Calculated properties

## Mg3 N4 W1 (space group Pmn2$_{1}$)
Boltzmann equation in r2SCAN results
share of the lattice thermal conductivity that is tunnelling between modes at 300 K by the Boltzmann equation in r2SCAN: 0.63 %
ratio of the best direction's lattice thermal conductivity to the worst's at 300 K by the Boltzmann equation in r2SCAN: 1.32
lattice thermal conductivity in its worst direction at 300 K by the Boltzmann equation in r2SCAN: 31.68 W/(m K)
mean width of the phonons, as a share of their frequency, at 300 K by the Boltzmann equation in r2SCAN: 0.66 %
mean lattice thermal conductivity in r2SCAN at 300 K: 37.4 W/(m K)

## Ba2 N3 Nb1 (space group C2/c)
Boltzmann equation in r2SCAN results
share of the lattice thermal conductivity that is tunnelling between modes at 300 K by the Boltzmann equation in r2SCAN: 16.95 %
ratio of the best direction's lattice thermal conductivity to the worst's at 300 K by the Boltzmann equation in r2SCAN: 1.37
lattice thermal conductivity in its worst direction at 300 K by the Boltzmann equation in r2SCAN: 1.66 W/(m K)
mean width of the phonons, as a share of their frequency, at 300 K by the Boltzmann equation in r2SCAN: 2.86 %
mean lattice thermal conductivity in r2SCAN at 300 K: 1.87 W/(m K)

## As4 Be1 Hg1 Si2 (space group I-4)
Boltzmann equation in r2SCAN results
share of the lattice thermal conductivity that is tunnelling between modes at 300 K by the Boltzmann equation in r2SCAN: 0.70 %
ratio of the best direction's lattice thermal conductivity to the worst's at 300 K by the Boltzmann equation in r2SCAN: 1.28
lattice thermal conductivity in its worst direction at 300 K by the Boltzmann equation in r2SCAN: 7.67 W/(m K)
mean width of the phonons, as a share of their frequency, at 300 K by the Boltzmann equation in r2SCAN: 0.77 %
mean lattice thermal conductivity in r2SCAN at 300 K: 9.07 W/(m K)

## Ca2 N2 Zn1 (space group I4/mmm)
Boltzmann equation in r2SCAN results
share of the lattice thermal conductivity that is tunnelling between modes at 300 K by the Boltzmann equation in r2SCAN: 1.72 %
ratio of the lattice thermal conductivity in r2SCAN at 300 K in the best direction to that in the worst: 1.4
lattice thermal conductivity in r2SCAN at 300 K in the worst direction: 10.66 W/(m K)
mean width of the phonons, as a share of their frequency, in r2SCAN at 300 K: 1.4 %
mean lattice thermal conductivity at 300 K by the Boltzmann equation in r2SCAN: 12.08 W/(m K)